{"formula": "Hf2IrPd", "sg": "Fm-3m", "case": "lattice fixed to that of Hf2MnPd", "xc": "r²SCAN", "remark": "without LO-TO splitting", "highest Γ-point phonon frequency [cm^-1]": 156}
{"formula": "Ba2MgIn3", "sg": "Cm", "xc": "SevenNet-l3i5 (machine-learned potential)", "ΔEf [eV atom⁻¹]": -0.5}
{"formula": "BaFI", "sg": "P-6m2", "xc": "HSE06", "theoretical Eg^dir [eV]": 4.527}
{"formula": "SrGeF6", "sg": "Fm-3m", "case": "+1.2% biaxial strain in the (111) plane", "xc": "PBEsol", "remark": "without LO-TO splitting", "highest Γ-point phonon frequency [cm^-1]": 632}
{"formula": "HfZrS2Se2", "sg": "Cm", "case": "+2% uniaxial strain along [010]", "xc": "rVV10", "remark": "without LO-TO splitting", "highest Γ-point phonon frequency [cm^-1]": 287}
{"formula": "MgLa2ZrO6", "sg": "R-3", "xc": "SOGGA", "minimum optical phonon frequency ω_min at the Γ point (imaginary modes negative) [cm^-1]": -57.60, "average electronic part of the relative permittivity": 4.875, "directionally averaged long-wavelength refractive index": 2.208, "birefringence Δn (ne − no)": -0.123}
{"formula": "ordered Mg0.5Cd0.25Zn0.25S", "sg": "Amm2", "xc": "PBEsol", "directionally averaged hole effective mass (harmonic mean) [m_0]": 0.551, "polycrystalline shear modulus in the Voigt-Reuss-Hill approximation [GPa]": 20.49, "E_VRH [GPa]": 55.39, "Voigt-Reuss-Hill Poisson ratio ν_VRH": 0.352, "polycrystalline P-wave velocity [km s⁻¹]": 5.199}
{"formula": "ZnAlBS4", "sg": "I-4", "xc": "LDA+U", "V/N [A^3/atom]": 18}